ordered Na$_{1.5}$Li$_{1.5}$Bi(11$\bar{2}$0) surface (#187), 13.0 Å film by PBE -> VBM depth below vacuum 3.63 eV
AlGaNP (#156), iron dopant on a gallium site (Fe$_{Ga}$), 1 in 9 by PBEsol -> energy of substitution 1.45 eV